Calculated properties

Calculations on monoclinic C8H5NiS5 [P21] with r2SCAN+rVV10 yield a field gradient Vzz (Ni) of -12.8 ×10²¹ V/m², a field gradient's asymmetry (Ni) of 0.81, a quadrupole coupling size (Ni) of 50.1 MHz and a highest NQR line (Ni) of 27.7 MHz.

Calculations on tetragonal Cs3Ag2I7 [I4/mmm] with r2SCAN+rVV10 yield a field gradient Vzz (Ag) of -0.81 ×10²¹ V/m² and a field gradient's asymmetry (Ag) of 0.00.

With r2SCAN, we obtain for tetragonal La2YRh4Ge3 [P-4m2] a field gradient Vzz (La) of 7.02 ×10²¹ V/m², a field gradient's asymmetry (La) of 0.63, a quadrupole coupling size (La) of 35.0 MHz, a highest NQR line (La) of 7.18 MHz, a field gradient Vzz (Y) of 8.89 ×10²¹ V/m² and a field gradient's asymmetry (Y) of 0.00.

Calculations on monoclinic La6C2O2N [C2/m] with r2SCAN yield a field gradient Vzz (N) of 0.71 ×10²¹ V/m², a field gradient's asymmetry (N) of 0.83, a quadrupole coupling size (N) of 0.351 MHz and a highest NQR line (N) of 0.337 MHz.

With r2SCAN+U, we obtain for monoclinic NaLi2Ni(CO3)(PO4) [P21] a field gradient Vzz (Na) of 1.16 ×10²¹ V/m², a field gradient's asymmetry (Na) of 0.92, a quadrupole coupling size (Na) of 2.91 MHz, a highest NQR line (Na) of 1.64 MHz, a field gradient Vzz (Ni) of 3.20 ×10²¹ V/m² and a field gradient's asymmetry (Ni) of 0.25.

Calculations on triclinic BaAg2SiSe3S [P1] with r2SCAN+rVV10 yield a field gradient Vzz (S) of 9.58 ×10²¹ V/m², a field gradient's asymmetry (S) of 0.80, a quadrupole coupling size (S) of 16.1 MHz and a highest NQR line (S) of 8.86 MHz.

With r2SCAN+U, we obtain for orthorhombic CrVO4 [Cmcm] a field gradient Vzz (Cr) of -1.59 ×10²¹ V/m², a field gradient's asymmetry (Cr) of 0.79, a quadrupole coupling size (Cr) of 5.75 MHz, a highest NQR line (Cr) of 3.16 MHz, a field gradient Vzz (V) of 1.95 ×10²¹ V/m² and a field gradient's asymmetry (V) of 0.08.

With r2SCAN, we obtain for tetragonal Ca2MgZn3Al4 [P-4m2] a field gradient Vzz (Ca) of 1.25 ×10²¹ V/m², a field gradient's asymmetry (Ca) of 0.47, a quadrupole coupling size (Ca) of 1.23 MHz, a highest NQR line (Ca) of 0.258 MHz, a field gradient Vzz (Mg) of -0.97 ×10²¹ V/m² and a field gradient's asymmetry (Mg) of 0.00.

Calculations on Mg2ZnSeS2 [Cmc21] with r2SCAN yield a field gradient Vzz (Mg) of 0.27 ×10²¹ V/m², a field gradient's asymmetry (Mg) of 0.52, a quadrupole coupling size (Mg) of 1.32 MHz, a highest NQR line (Mg) of 0.377 MHz, a field gradient Vzz (Zn) of -0.88 ×10²¹ V/m² and a field gradient's asymmetry (Zn) of 0.95.

Calculations on monoclinic Rb2Co(SeO4)2·6H2O [P21/c] with r2SCAN+U yield a field gradient Vzz (Rb) of 1.98 ×10²¹ V/m², a field gradient's asymmetry (Rb) of 0.66, a quadrupole coupling size (Rb) of 6.40 MHz, a highest NQR line (Rb) of 3.43 MHz, a field gradient Vzz (Co) of 10.5 ×10²¹ V/m² and a field gradient's asymmetry (Co) of 0.35.

With r2SCAN, we obtain for rhombohedral Ba2Mg(BO3)2 [R-3m] a field gradient Vzz (Ba) of 18.4 ×10²¹ V/m², a field gradient's asymmetry (Ba) of 0.00, a quadrupole coupling size (Ba) of 105 MHz, a highest NQR line (Ba) of 52.4 MHz, a field gradient Vzz (Mg) of 0.24 ×10²¹ V/m² and a field gradient's asymmetry (Mg) of 0.01.

Calculations on rhombohedral YHfN2 [R-3m] with r2SCAN yield a field gradient Vzz (N) of -0.16 ×10²¹ V/m², a field gradient's asymmetry (N) of 0.00, a quadrupole coupling size (N) of 0.081 MHz and a highest NQR line (N) of 0.061 MHz.

Calculations on monoclinic Tl2OsO2F4 [C2/m] with r2SCAN yield a field gradient Vzz (Tl) of -2.51 ×10²¹ V/m², a field gradient's asymmetry (Tl) of 0.75, a field gradient Vzz (O) of -7.34 ×10²¹ V/m², a field gradient's asymmetry (O) of 0.03, a quadrupole coupling size (O) of 4.54 MHz and a highest NQR line (O) of 1.36 MHz.

With r2SCAN, we obtain for Mo2FeB2 [P4/mbm] a field gradient Vzz (Mo) of -1.31 ×10²¹ V/m², a field gradient's asymmetry (Mo) of 0.89, a quadrupole coupling size (Mo) of 0.698 MHz, a highest NQR line (Mo) of 0.188 MHz, a field gradient Vzz (Fe) of -0.42 ×10²¹ V/m² and a field gradient's asymmetry (Fe) of 0.00.

Calculations on tetragonal SrPtN [P4/mmm] with r2SCAN yield a field gradient Vzz (Sr) of 8.52 ×10²¹ V/m², a field gradient's asymmetry (Sr) of 0.00, a quadrupole coupling size (Sr) of 62.9 MHz, a highest NQR line (Sr) of 10.5 MHz, a field gradient Vzz (N) of -0.79 ×10²¹ V/m² and a field gradient's asymmetry (N) of 0.00.

With r2SCAN+U, we obtain for brownmillerite Ca2MnFeO5 a field gradient Vzz (Ca) of 2.53 ×10²¹ V/m², a field gradient's asymmetry (Ca) of 0.68, a quadrupole coupling size (Ca) of 2.49 MHz, a highest NQR line (Ca) of 0.508 MHz, a field gradient Vzz (Mn) of -2.80 ×10²¹ V/m² and a field gradient's asymmetry (Mn) of 0.53.